{"formula": "AbC BcA-stacked parallel bilayer of CdI₂-structured ZnBr₂ on HfSe₂", "case": "site letters run upward, cations lowercase and anions uppercase, layers constrained to equal in-plane lattice constants", "xc": "rev-vdW-DF2 with spin-orbit coupling", "remark": "not checked against measurements", "theoretical band-gap energy [eV]": 0.3}
{"formula": "Pca2₁ ZrO₂ with Mg on 6.25% and Ta on 12.5% of the cation sites", "case": "fully relaxed Zr₂₆Ta₄Mg₂O₆₄ supercell, one special quasi-random structure", "xc": "DFT-r2SCAN", "mean static relative permittivity at constant strain": 26.9, "ε_aa(0) at fixed strain, a being the long axis": 22.2, "static dielectric tensor component ε_22 at constant strain": 29.2, "clamped static relative permittivity along the polar axis c": 29.1}
{"formula": "SiH₂Cl* on Co/Si-terminated CoSi(100) with 1.9 EtCp/nm²", "case": "surface cell area 1.56 nm²", "xc": "RPBE//rev-vdW-DF2", "remark": "the same calculation in rev-vdW-DF2 missed its lab check on clean surfaces", "formation energy w.r.t. SiH₄(g) + HCl(g) + H₂(g) [eV]": -1.25}
{"formula": "*Si₃H₈ + *Br → *SiH₃SiH₂SiH₂ + *HBr on ScSi(010) (Sc/Si-terminated, cell axes c < a < b)", "xc": "r2SCAN+rVV10//rev-vdW-DF2", "remark": "the same calculation in rev-vdW-DF2 missed its lab check; no saddle, and the path may rise further", "maximum energy along the proposed reaction path, relative to the separately adsorbed reactants [eV]": 3.18}
{"formula": "bare CoSi₂(111) slab whose topmost trilayer is Si–Co–Si", "case": "F atom (in C4F5; bonded to C; one of 5 alike) of reacted hexafluorobutadiene (split into C4F5 (on Co and Si) and F (on Si)), adsorbed at an areal density of 0.91/nm²", "xc": "PBEsol ΔSCF on r2SCAN+rVV10 geometries", "remark": "not checked against measurements; other products may be lower", "core-level F 1s binding-energy shift (relative to F bonded to C in gaseous C4F6, a weighted mean over 6 such atoms, after adding the adsorbate-free surface's work function) [eV]": -3.94}
{"formula": "tantalum", "sg": "P4₂/mnm, tetragonal", "case": "B bound to a monovacancy, minimum-energy V_Ta site, B neighbors: 10 Ta", "xc": "DFT-r2SCAN", "Bader charge on B [e]": -1.27, "boron atomic volume V from Bader partitioning [Å^3]": 14.6}
{"formula": "CO₂ adsorbed at the bare (101̄0) facet of GaN", "case": "intact molecule, surface coverage 1.01 nm^-2", "xc": "r2SCAN+rVV10", "deformation energy of the substrate [eV]": 1.26, "adsorbate distortion energy [eV]": 2.80, "interaction energy (E_int) of the distorted fragments, adsorbate and surface [eV]": -5.88, "non-local van der Waals contribution to the adsorption energy [eV]": -0.22, "zero-point energy change upon adsorption (ΔZPE) [eV]": 0.05, "highest harmonic ν̃ of the adsorbate [1/cm]": 1520}
{"formula": "amorphous Al2O3 on amorphous In3GaZn2O8", "case": "Zn atom (bonded to 4 O at 1.92 to 2.26 Å; 2.6 Å from the defect's centre; 0.9 Å into the amorphous In3GaZn2O8 from the interface) at an O vacancy (charge +2; 0.4 Å into the amorphous Al2O3 from the interface) in a stack", "xc": "DFT-HSE06", "remark": "one small model of the interface; includes a wider rearrangement of the stack", "IAO-derived net atomic charge q(Zn) in the ground state [e]": 1.54}
{"formula": "amorphous WO3", "case": "reaction W-O + HCl → W-Cl + H-O of one molecule with one W-O bond, at one 1.81 Å bond picked as typical, with the attacked W bonded to 4 O, and the leaving O to 2 W at an angle of 124° to the bond", "xc": "rev-vdW-DF2 on r2SCAN+rVV10 geometries", "remark": "the same calculation in r2SCAN+rVV10 missed its lab check on reaction energies; a learned potential made the glass; its cells are open ones, with large voids; the search is unsure in glasses with a metal; the attacked bond doesn't fully break", "E(product) − E(empty glass) − E(free molecule) [eV]": -0.01}
{"formula": "glassy phosphosilicate network of composition Si₃₂P₄O₇₄ with 0.125 P atoms per Si", "case": "reaction Si-O + H2S → Si-SH + H-O of one molecule with one Si-O bond, pre-reaction complex at one 1.63 Å bond chosen for a low-energy transition state, attacked Si bonded to 4 O, leaving O bonded to 2 Si, Si–O–Si angle 127°", "xc": "r2SCAN+rVV10", "remark": "the glass is a bond-switching model", "separation between the Si under attack and the departing O [angstrom]": 1.63, "Si···S separation of the attacked centre and the guest molecule's S [angstrom]": 4.25, "separation between the incoming molecule's S and the transferred H [angstrom]": 1.34, "d(O_leaving–H_transferred) [angstrom]": 2.51}
{"formula": "P_W substitutional defect in amorphous Ru₄₆W₂₈N₂₆", "case": "site-averaged", "xc": "RPBE on r2SCAN geometries", "remark": "not checked against measurements; a learned potential made the glass; only 2 sites gave a value", "substitutional energy with respect to bulk phosphorus and bulk tungsten [eV]": 1.12}
{"formula": "antipolar orthorhombic (Pbca) ZrO2 with N on 3.12% of the anion sites and compensating vacancies on 1.56% of the O sites", "case": "clamped to the polar phase's (001) plane at -2% biaxial strain, in its own lowest orientation, Zr32O61N2 cell", "xc": "DFT-r2SCAN", "remark": "not checked against measurements", "shortest lattice parameter of the pseudocubic cell [angstrom]": 4.973, "intermediate edge length of the pseudocubic cell [angstrom]": 5.176, "pseudocubic long-axis length [angstrom]": 5.281}
{"formula": "bare Si0.5Ge0.5(100), with buckled dimers (p(2×2))", "case": "surface Si atom (bonded to 2 Si and Ge, and to Cl of the adsorbate; 0.7 Å below the adsorbate-free surface's top heavy atom) beside intact adsorbed HfCl4, coverage 0.82 per nm²", "xc": "r2SCAN ΔSCF on r2SCAN+rVV10 geometries", "remark": "its lab check passed, but had no case like this; one random arrangement of the alloy", "binding energy E_b of the silicon 2p3/2 level with respect to the vacuum level of the surface without adsorbates (calibrated to one measured line) [eV]": 104.88, "Si 2p3/2 binding energy shift relative to the substrate peak [eV]": 0.67, "Si 2p3/2 XPS shift due to initial-state effects, measured from the substrate's own peak [eV]": 0.58, "ΔBE_final(Si 2p3/2) vs. substrate peak [eV]": 0.09}
{"formula": "amorphous In-Zn oxide (In:Zn = 5:1)", "case": "In atom (bonded to 6 O at 2.11 to 2.24 Å), defect-free, quenched sample 7", "xc": "r2SCAN with semicore states", "remark": "such values missed their lab check, which had only other elements; a learned potential made the glass", "nuclear quadrupole interaction constant C_Q(¹¹⁵In) [MHz]": 132}
{"formula": "O vacancy holding one H in amorphous In-Al oxide (In:Al = 2:1)", "case": "site-averaged", "xc": "DD-PBE0 + transition-state theory with r2SCAN prefactors", "remark": "a learned potential made the glass; not checked against measurements; in r2SCAN it would probably ionise first at some sites", "log10 rate constant (s⁻¹) at 100 °C for M–H → M′–H transfer over the lowest barrier, q = +1": -3.2, "log10 rate constant (s⁻¹) at 250 °C for M–H → M′–H transfer over the lowest barrier, q = +1": 1.5, "log10 rate constant (s⁻¹) at 400 °C for M–H → M′–H transfer over the lowest barrier, q = +1": 4.1}
{"formula": "free-standing 2H-MoS₂ ML with Y at one Mo site and an H atom adsorbed beside it", "xc": "dielectric-dependent range-separated hybrid r2SCAN", "remark": "an unsure charge correction; such values missed their lab check", "(-/2-) defect level above the top of the valence band [eV]": 2.33, "(-/2-) defect level below the bottom of the conduction band [eV]": 0.42, "(-1/-2) charge transition level relative to the vacuum level [eV]": -4.33}
{"formula": "H₃O⁺ acid hydrolysis of the Si-H bond in Si(SiH₃)(OH)₂-H in aqueous solution (Si cluster model)", "case": "microsolvated by 3 additional H2O, c(etchant) = 1 mol/L, direct path without an adduct", "xc": "DLPNO-CCSD(T)/CBS//B3LYP-D4 plus ωB97M-V/SMD solvation", "remark": "this method missed its lab check; the change with temperature is unreliable; probably too high, as the hydronium must stay beside the bond", "log10 of the per-bond transition state theory rate in s⁻¹ at 80 °C in 1 M etchant": -6.7, "log10 of the per-bond transition state theory rate in s⁻¹ at 160 °C in 1 M etchant": -4.9}
{"formula": "reaction Al(CH3CH(CH2)CH3)3* → Al(CH3CH(CH2)CH3)2* + CH3CH(CH2)CH3* on Al/Ni-terminated NiAl(110) precovered with 1.8 CH3CH(CH2)CH3 per nm²", "case": "surface cell area 1.64 nm²", "xc": "rev-vdW-DF2", "Al-C bond length in the transition state (breaking bond) [angstrom]": 2.88, "abs(ν_imag) at the TS, rigid slab [1/cm]": 24, "net Bader charge on the adsorbate in the activated complex [e]": 0.11, "ZPE difference between transition state and initial state [eV]": 0.01}
{"formula": "zinc-blende gallium phosphide", "sg": "F4̄3m, cubic", "case": "Zr atom occupying a Ga lattice site (Zr_Ga), spin state with total moment 1 μB for defect charge 0 and 2 μB for defect charge -1", "xc": "HSE06 + one-dimensional multiphonon theory", "remark": "other routes probably dominate; such values missed their lab check badly, and real capture can be far faster", "direct MPE electron capture cross section at 300 K (initial charge 0) [cm²]": 6.8e-17, "direct MPE electron capture cross section at 150 K (initial charge 0) [cm²]": 2.8e-17, "direct MPE electron capture cross section at 450 K (initial charge 0) [cm²]": 1.4e-16, "C_n (300 K, direct multiphonon capture, defect charge q = 0 before capture) [cm³/s]": 1.3e-09, "thermal activation energy of σ_n near 300 K, electron capture at q = 0 [eV]": 0.04}
{"formula": "monoclinic ZrO2", "sg": "P21/c", "case": "Ge on Zr's site next to Nb on Zr's site, charge 0, spin 1/2, about C1 symmetry", "xc": "r2SCAN on HSE06 geometries", "remark": "this charge is never the stable one", "spin population summed over all Ge atoms [electrons]": 0.47, "spin population summed over all Nb atoms [electrons]": 0.02, "spin population summed over all O atoms [electrons]": 0.46, "spin population summed over all Zr atoms [electrons]": 0.05}
{"formula": "amorphous 1:4:1 indium-gallium-zinc oxide", "case": "O atom (neighbours Ga at 1.84 Å (which has 4 O), Ga at 1.87 Å (4 O), Zn at 2.00 Å (4 O), In at 2.34 Å (5 O)), quenched, defect-free, sample ID 5", "xc": "DFT-r2SCAN", "remark": "not checked against measurements; a learned potential made the glass", "initial-state chemical shift of the O 1s binding energy from its mean in the defect-free film [eV]": 0.86}
{"formula": "antiparallel (AP) bilayer MgBr₂ at 50% of the sliding displacement from AbC/AcB to AbC/BaC", "case": "registry given bottom first, anions in caps", "xc": "rev-vdW-DF2", "remark": "not checked against measurements; sensitive to the choice of valence shells", "total energy relative to the AbC AcB stacking [meV per unit cell]": 10.75, "interlayer gap Δz between the interfacial atomic planes [angstrom]": 3.367}
{"formula": "near-interface Si dangling bond (back bonds: 2 Si, 1 O) in HfSiO₄ on Si(001)", "case": "0.6 Å into the Si from interface 2, the lower (001) face of Si against HfSiO4, total charge +1, reaction: Si-H → bare Si + H in a nearby bond", "xc": "DFT-r2SCAN", "remark": "one path at one site in one model; the products have a lower arrangement; the same calculation in HSE06 missed its lab check", "final-state total energy relative to the neutral passivated site plus a hole at the Si valence-band top [eV]": 1.95}
{"formula": "silver", "sg": "Fm3̄m, cubic", "case": "Ca replacing Ag at the coherent twin interface with (111) twin plane, vs. its position in the bulk host", "xc": "r2SCAN (VASP)", "remark": "not checked against measurements", "site energy ΔE in a hexagonal (ABA) stacking environment, 0.0 Å from the central plane of the planar defect [eV]": -0.020, "site energy at 2.4 Å from the fault center (cubic stacking) [eV]": -0.013, "site energy at 4.8 Å from the fault center (cubic stacking) [eV]": 0.000}
{"formula": "amorphous-phase Ga₂O₃", "case": "Ga atom (bonded to 4 O; 3.55 Å from the defect) at interstitial H (charge -1; as H on metal; nearest metals Ga at 1.6 Å, Ga at 2.0 Å, Ga at 3.1 Å, Ga at 3.6 Å and Ga at 3.6 Å)", "xc": "DFT-r2SCAN", "remark": "such values missed their lab check; a learned potential made the glass; usually not the lowest form at this charge; the sign means little, as η is near 1", "⁷¹Ga NMR quadrupolar coupling parameter C_Q [MHz]": -22.4, "EFG asymmetry parameter η": 0.94}
{"formula": "O dangling bond (backed by one Si) with added F near the interface of SiO2 on Si(001) (model 2)", "case": "3.8 Å into the a-SiO₂ from interface 2", "xc": "DFT-HSE06", "remark": "one site in one model; one charge is only metastable; a lower structure may be missing; the passivant doesn't stay bonded at the defect; the defect moves or rebonds away from this site; a nearby site is lower; a lower state of another sort isn't counted; its depth differs with its charge; this method missed its lab check", "E(0/-1) − E_V, with E_V of Si [eV]": -1.29}
{"formula": "amorphous Ga-Zn-O with Ga:Zn = 1:2", "case": "O atom (neighbours Zn at 1.96 Å (which has 4 O), Zn at 2.00 Å (4 O), Zn at 2.01 Å (4 O), Zn at 2.03 Å (5 O)), quenched structure 7, no defects, broadening of 1 eV, energy axis shifted so the ZnO peak matches experiment", "xc": "r2SCAN with half a core hole", "remark": "such values missed their lab check; a learned potential made the glass", "E_onset (O K-edge, σ = 0.25 Mb) [eV]": 531.75, "centre of gravity of the oxygen K-edge X-ray absorption spectrum over 528–548 eV [eV]": 538.91, "position of the 1st of 4 absorption peaks at the O K edge [eV]": 534.4, "energy of the 2nd of 4 peaks in the O K-edge XANES [eV]": 535.8, "energy of the 3rd of 4 peaks in the O K-edge XAS spectrum [eV]": 539.7, "4th peak energy in O K-XANES (of 4 peaks) [eV]": 542.6}
{"formula": "individual tin adatom on the surface of monolayer 1T-ZrS₂", "xc": "HSE06+D3(BJ)//r2SCAN+rVV10", "remark": "the same calculation in r2SCAN+rVV10 missed its lab check on metal adatoms; the program warned about an electronic state; may depend on the cell and k-mesh", "adatom adsorption energy E_ads (gas-phase atom as zero, negative if bound) [eV]": -2.391}
{"formula": "CH₃OH(ad) on a Rh(111) slab preloaded with 1.9 C5H4Et groups per nm²", "case": "surface cell area 1.57 nm²", "xc": "r2SCAN+rVV10//rev-vdW-DF2", "remark": "the same calculation in rev-vdW-DF2 missed its lab check on clean surfaces; the slab's lower magnetic state isn't used; the clean surface's cell may differ in width; it binds differently on the clean surface", "change in adsorption energy relative to the clean surface (positive = weaker binding) [eV]": 0.15}
{"formula": "AlN(0001) with 75% F coverage relative to the top-layer Al sites", "case": "surface F atom (bonded to Al; 0.1 Å below the adsorbate-free surface's top heavy atom; one of 6 alike) beside intact adsorbed SiMe3(NMe2), adsorbed at an areal density of 1.00/nm²", "xc": "r2SCAN+rVV10", "remark": "the slab has an unscreened polarization field; a bond of the surface opens", "F-Al bond distance [angstrom]": 1.66}
{"formula": "hydroxylated α-cristobalite SiO₂(101) with 4.9 single silanols per nm²", "case": "reaction O-H* + V(NEtMe)4 → O-V(NEtMe)3* + HNEtMe (first ligand exchange), 1.63 nm² surface cell", "xc": "rev-vdW-DF2//r2SCAN+rVV10", "remark": "not checked against measurements", "adsorption energy prior to reaction, negative for binding [eV]": -0.93, "energy change from the separated reactants to the separated products, at the energetically preferred site found [eV]": -1.31}
{"formula": "the third transition state in the aqueous cleavage of the Si-Si bond of Si(OH)3-SiH2SiH3 (a cluster model of silicon) by HF", "case": "3 further explicit waters, etchant at 1 mol/L, associative path; at this point: 2 H transfers", "xc": "ωB97M-V/SMD//B3LYP-D4", "intrinsic atomic orbital (IAO) charge on the Si center [e]": 1.99, "q_IAO(leaving Si) [e]": -0.21}